Simulation summary

layered hexagonal (held flat) Al0.83Sc0.17N with In on 8.33% of the cation sites, stress-free, one quasi-random Al36Sc8In4N48 cell by LDA (remark: not checked against measurements) → lattice constant a 3.376 Å, lattice constant c 4.247 Å